Crystal	Symmetry	Theory	Result
CrPd9Sn2	P4/mmm	r²SCAN	states at Fermi level with spin-orbit coupling 0.69 per eV per atom
PaGe3	Pm-3m	r²SCAN	states at Fermi level with spin-orbit coupling 0.65 per eV per atom
IrSc3Y3Si2	P-62m	r²SCAN	states at Fermi level with spin-orbit coupling 0.67 per eV per atom; cohesive energy with spin-orbit coupling 5.22 eV/atom
HgAgLa	P-6m2	r²SCAN	states at Fermi level with spin-orbit coupling 0.49 per eV per atom
TaMn2Pt9	P4/mmm	r²SCAN	states at Fermi level with spin-orbit coupling 0.73 per eV per atom; cohesive energy with spin-orbit coupling 5.62 eV/atom
Sn3FeY	Cmmm	r²SCAN	states at Fermi level with spin-orbit coupling 0.45 per eV per atom
CuHf2	C2/m	r²SCAN	states at Fermi level with spin-orbit coupling 0.78 per eV per atom; cohesive energy with spin-orbit coupling 5.40 eV/atom
ZnMg6Sb	Amm2	r²SCAN	states at Fermi level with spin-orbit coupling 0.30 per eV per atom
InCoFeTa	F-43m	r²SCAN	states at Fermi level with spin-orbit coupling 0.35 per eV per atom
Sn4Co4La3	I-43m	r²SCAN	states at Fermi level with spin-orbit coupling 0.43 per eV per atom
Pt4Y3Si2	C2/m	r²SCAN	states at Fermi level with spin-orbit coupling 0.43 per eV per atom; cohesive energy with spin-orbit coupling 5.94 eV/atom
CsCuAm2S4	Cmcm	r2SCAN+rVV10	states at Fermi level with spin-orbit coupling 0.80 per eV per atom
In7Pt4Y3	C2/m	r²SCAN	states at Fermi level with spin-orbit coupling 0.38 per eV per atom
TlAuS2	P4/mbm	r2SCAN+rVV10	states at Fermi level with spin-orbit coupling 0.03 per eV per atom
SnInMg2Ba	P4/nmm	r²SCAN	states at Fermi level with spin-orbit coupling 0.28 per eV per atom
Al2Au4Hf3	C2/m	r²SCAN	states at Fermi level with spin-orbit coupling 0.53 per eV per atom
ZnNi6Ta	P-6m2	r²SCAN	states at Fermi level with spin-orbit coupling 0.42 per eV per atom; cohesive energy with spin-orbit coupling 4.75 eV/atom
Au2Si	Pna21	r²SCAN	states at Fermi level with spin-orbit coupling 0.25 per eV per atom
AlGa2Ir2NiHf3	Amm2	r²SCAN	states at Fermi level with spin-orbit coupling 0.18 per eV per atom
FeNb4Ta5	P4/mmm	r²SCAN	states at Fermi level with spin-orbit coupling 1.17 per eV per atom; cohesive energy with spin-orbit coupling 6.75 eV/atom
SnNb2Ta	P4_2/mmc	r²SCAN	states at Fermi level with spin-orbit coupling 1.06 per eV per atom
Au4AlSn5	C2/m	r²SCAN	states at Fermi level with spin-orbit coupling 0.36 per eV per atom
FeMnNbHf	F-43m	r²SCAN	states at Fermi level with spin-orbit coupling 0.34 per eV per atom; cohesive energy with spin-orbit coupling 5.07 eV/atom
Zr2Hf6N	Fm-3m	r²SCAN	states at Fermi level with spin-orbit coupling 0.98 per eV per atom; cohesive energy with spin-orbit coupling 6.18 eV/atom